{"formula": "GeSbSe₃", "sg": "R-3", "case": "+1% uniaxial strain along [1-100], other dimensions held", "xc": "r²SCAN+D3(BJ)", "mean nearest-neighbour distance [Å]": 2.480, "shortest Ge–neighbor distance in the first coordination shell [Å]": 2.374, "first-shell Ge bond distance (max.) [Å]": 2.375}